formula  space group  case  theory  remark  result
InP  F-43m  ordered alloy with B on 1 of 8 In sites, neutral In7BP8 cell of symmetry F-43m, in tension along [111], other stresses relaxed  r2SCAN meta-GGA  not checked against measurements; the structure may change to another form before the highest stress; earlier instabilities weren't tested  nominal tensile strain at the stress maximum 21.4 %; change in ideal tensile strength relative to the pure host -13.9 %
ZrO2 (zirconia)  Pca2_1, #29  polar orthorhombic structure, axes b < c < a, in tension along [100], other stresses relaxed  DFT (PBEsol)  not checked against measurements; the functionals may not fail in the same way  nominal tensile strain at the stress maximum 5.6 %
HfO2 (hafnium oxide)  Pca2_1, #29  polar orthorhombic structure, axes b < c < a, in tension along [010], other stresses relaxed  DFT (PBEsol)  not checked against measurements  nominal tensile strain at the stress maximum 15 %
HfS2 (hafnium disulfide)  P-3m1, #164  1T polytype, in tension along [2-1-10], other stresses relaxed  optB88-vdW  not checked against measurements; in r2SCAN+rVV10 an instability sets in before the peak  nominal tensile strain at the stress maximum 24.6 %
RhSi (rhodium silicide)  P2_13, #198  B20 structure, in tension along [100], other stresses relaxed  DFT (PBEsol)  not checked against measurements  nominal tensile strain at the stress maximum 6.2 %
HfN (hafnium nitride)  Fm-3m, #225  in tension along [111], other stresses relaxed  DFT (PBEsol)  not checked against measurements; in r2SCAN an instability sets in before the peak  nominal tensile strain at the stress maximum 42.5 %
HfSi2 (hafnium disilicide)  Cmcm, #63  C49 structure, axes c < a < b, in tension along [010], other stresses relaxed  r2SCAN meta-GGA  not checked against measurements  nominal tensile strain at the stress maximum 20 %
P (phosphorus)  Cmce, #64  black-phosphorus-type structure, axes a < c < b, in tension along [010], other stresses relaxed  optB88-vdW  not checked against measurements; in r2SCAN+rVV10 an instability sets in before the peak  nominal tensile strain at the stress maximum 11.2 %
Si2N2O (disilicon dinitride oxide)  Cmc2_1, #36  sinoite structure, axes c < b < a, in tension along [010], other stresses relaxed  r2SCAN meta-GGA  not checked against measurements  nominal tensile strain at the stress maximum 30 %